| Crystal | Space group | Case | Method | Remark | Relative energy E_rel (reference: Cc ordering) [meV atom⁻¹] |
|---|---|---|---|---|---|
| InAl2As3 | Cm, monoclinic | ordered variant in Imm2 | SCAN0 | doubtful: it includes the strain energy of another functional's geometry | 1.402 |
| AuSn2Sb3 | Cm, monoclinic | ordered variant in Imm2 | optB88-vdW | doubtful: it includes the strain energy of another functional's geometry | 2.119 |